{"compound": "diamond-cubic Ge", "space_group": "Fd-3m", "system": "I on Ge's site, charge +1, no free-carrier scattering", "method": "r2SCAN + T-matrix and Boltzmann transport", "remark": "this method missed its lab check on dopants that give free carriers; rough, as its electronic state depends on the k-points; sensitive to a small gap between the defect's levels", "critical defect density nc for a 10% loss of lattice thermal conductivity (LTC) at 300 K [per cm³]": 3.7e+18, "critical defect density nc for a 50% loss of lattice thermal conductivity (LTC) at 300 K [per cm³]": 6.9e+19}
{"compound": "Cu substituting for Ni at the coincidence interface of NiAl(110) with N-terminated wurtzite AlN(000-1)", "system": "one solute atom per 0.93 nm², matched at 8:11 surface cells, rotated by 12.4°, AlN strained by 3.7% and -2.7%", "method": "r²SCAN", "remark": "not checked against measurements; an idealized interface, with no sites tried inside the AlN; the conductor would break within itself first; includes a transfer of charge that parted faces wouldn't have", "FS segregation energy on the AlN side of the fracture with respect to substitutional solute in bulk NiAl (negative favors segregation) [eV]": -0.43}